Calculated properties

## gaseous SeH(tBu), name: (tert-butyl)hydridoselenium
binary-encounter-Bethe (BEB) theory on Hartree-Fock orbitals with an ωB97M-V threshold results
remark: not checked against measurements
σ_ion (total, electron impact, 10 eV): 0.393 Å²
σ_ion (total, electron impact, 12 eV): 1.04 Å²
σ_ion (total, electron impact, 15 eV): 2.50 Å²
σ_ion (total, electron impact, 20 eV): 5.89 Å²
σ_ion (total, electron impact, 30 eV): 10.7 Å²
σ_ion (total, electron impact, 50 eV): 14.5 Å²

## the gas-phase dissociation SnH2(tBu) → SnH2 + tBu
r²SCAN-D4//ωB97X-D3(BJ) results
remark: not checked against measurements
0 K bond dissociation energy: 1.25 eV